DFT results

compound, space group, system, theory, result
wurtz-stannite GaCd2AgS4, -, -, "r2SCAN+rVV10 with the gap of HSE06, with independent particles", n_max at 1550 nm 2.37
Co2FeSi, Fm-3m, -, r2SCAN, cell volume per atom 11.0 Å3/atom
Ni3Sn7, Im-3m, "(310) surface, no spin", r2SCAN, workfunction 4.29 eV
AgNb3O8, Ibam, -, r2SCAN, calculated density 6.33 g/cm³; decomposition energy ΔE_d (compound minus competing phases) 9 meV per atom; atomisation energy per atom 6.29 eV per atom
ZrTaSb, I4/mmm, -, r2SCAN, calculated density 10.35 g/cm³; decomposition energy ΔE_d (compound minus competing phases) 13 meV per atom; atomisation energy per atom 5.94 eV per atom; density of states at the Fermi level 0.45 per eV per atom
WLiP2O7, C2, -, r2SCAN+U, calculated direct band gap 4.08 eV; calculated band gap with SOC 4.00 eV
zincblende Ge0.5Si0.5, F-43m, -, "r2SCAN, quasi-harmonic to first order", "α_V/3 at 300 K (r2SCAN) 4.5 10⁻⁶/K; mean α_L (r²SCAN, 300–1000 K) 5.4 10⁻⁶/K; r2SCAN-calculated mean Grüneisen constant at 300 K 0.682; α_V B_T (300 K, r²SCAN) 1.13 MPa/K"
trilithium tantalate, P2/c, -, HSE06, net spin moment 0.00 μ_B/atom